Compound	Symmetry	Case	Functional	Longest distance from Pt to its first shell of neighbours [Å]	Change in volume [%]
monoclinic NiPtGeSi	Pm, #6	at 2.5 GPa	PBEsol	2.902	-1.358